Computed values

## LaNaOSe (R3m, #160), substitutional I on the Se site, on 1 of 13 sublattice sites
MACE-MPA-0 (machine-learned potential) results
substitution energy: 0.48 eV

## Zn$_5$CdSTe$_5$ (P3m1, #156), substitutional In on the Cd site, on 1 of 4 sublattice sites
r2SCAN results
substitution energy: 0.95 eV

## strontium stannate (Imma, #74), substitutional N on the O site (3-fold site), on 1 of 24 sublattice sites
SevenNet-0 (machine-learned potential) results
substitution energy: 4.92 eV

## lutetium yttrium oxide (LuYO$_3$) (P3m1, #156), substitutional Zr on the Lu site, +1% biaxial strain in the (0001) plane, 1/6 doping
PBEsol results
substitution energy: 2.51 eV